Simulation summary

Hf5MoN6 (P-6m2), neutral N vacancy (site 2 of 3), 48-atom cell, from the pure elements
functional: HSE
remark: doubtful: it includes the strain energy of another functional's geometry
formation energy: 3.52 eV

Cd<sub>2</sub>HgSe<sub>3</sub> (Cm, no. 8), Se<sub>i</sub><sup>×</sup>, 30-atom cell, from the pure elements
functional: r2SCAN+SOC
remark: doubtful: it includes the strain energy of another functional's geometry
formation energy: 1.40 eV

Mn<sub>4</sub>ZnGaC<sub>2</sub> (P-6m2, no. 187), Vac<sub>Ga</sub><sup>×</sup>, 32-atom cell, from the pure elements
functional: PET-OMat-S (machine-learned potential)
formation energy: 1.59 eV

In<sub>8</sub>P<sub>5</sub>As<sub>3</sub> (P3m1, no. 156), In<sub>i</sub><sup>×</sup>, 48-atom cell, from the pure elements
functional: LDA
remark: doubtful: it includes the strain energy of another functional's geometry
formation energy: 1.70 eV

K<sub>2</sub>MgCoH<sub>6</sub> (P-3, no. 147), K<sub>i</sub><sup>×</sup>, 30-atom cell, from the pure elements
functional: HSE
remark: doubtful: it includes the strain energy of another functional's geometry
formation energy: 0.63 eV

Ba<sub>2</sub>WAlO<sub>6</sub> (I4/mmm, no. 139), Vac<sub>Ba</sub><sup>×</sup>, 30-atom cell, from the pure elements
functional: HSE
remark: doubtful: it includes the strain energy of another functional's geometry
formation energy: 2.29 eV

SrCuSi<sub>3</sub> (I4mm, no. 107), Vac<sub>Cu</sub><sup>×</sup>, 25-atom cell, from the pure elements
functional: MACE-MPA-0 (machine-learned potential)
formation energy: 1.29 eV

PtAu<sub>2</sub>Zn (I-4m2, no. 119), Pt<sub>Au</sub><sup>×</sup> (site 2 of 2), 32-atom cell, from the pure elements
functional: WC
remark: doubtful: it includes the strain energy of another functional's geometry
formation energy: -0.06 eV

Ti<sub>5</sub>VAu<sub>2</sub> (P-4m2, no. 115), Va<sub>V</sub><sup>×</sup>, 32-atom cell, from the pure elements
functional: r²SCAN
formation energy: 2.37 eV

FePt<sub>6</sub>Cu (Fm-3m, no. 225), Vac<sub>Fe</sub><sup>×</sup>, 32-atom cell, from the pure elements
functional: r2SCAN+rVV10
remark: not the ground state
formation energy: 1.85 eV

NbMo2Se6, neutral Nb-on-Mo antisite (site 2 of 2) in a sheet, 27-atom cell, from the pure elements
functional: GGA-PBEsol
formation energy: -0.43 eV

RbCd<sub>4</sub>P<sub>2</sub>As (R-3m, no. 166), H<sub>i</sub><sup>×</sup>, 32-atom cell, from the pure elements
functional: BEEF-vdW
remark: doubtful: it includes the strain energy of another functional's geometry
formation energy: 0.82 eV

NaCdSbS<sub>3</sub> (C2/c, no. 15), Vac<sub>S</sub><sup>×</sup> (6-fold site), 24-atom cell, from the pure elements
functional: r2SCAN+SOC
remark: doubtful: it includes the strain energy of another functional's geometry
formation energy: 2.31 eV

NaBe<sub>4</sub>As<sub>3</sub> (P4/mmm, no. 123), Vac<sub>Be</sub><sup>×</sup>, 64-atom cell, from the pure elements
functional: GGA-PBEsol
formation energy: 0.76 eV

Zn2SnSiN4 (I-4), neutral Sn vacancy, 40-atom cell, from the pure elements
functional: BLYP+D3
remark: doubtful: it includes the strain energy of another functional's geometry
formation energy: 7.18 eV

Ca3Cu8Ga3 (P-1), neutral Cu-on-Ga antisite (4-fold site), 28-atom cell, from the pure elements
functional: PET-OMat-S (machine-learned potential)
formation energy: 0.63 eV